Calculated properties

CaZn2Sb2 in P-3m1, no. 164 by DFT (r2SCAN) → elongation of the Wulff polyhedron 1, equilibrium crystal shape (ECS) flatness 1.13, largest {hkl} Wulff area fraction 80 %, surface energy weighted by Wulff facet area fractions 0.34 J/m2, energy of formation of a 5 nm nanocrystal -0.489 eV per atom, degree of sphericity of the equilibrium crystal habit 0.84
Zr6AlTe2 in P-62m, no. 189 by DFT (r2SCAN) → surface energy for the energetically favored orientation and termination 0.51 J/m2, electron work function for the energetically most favorable surface orientation and termination 4.87 eV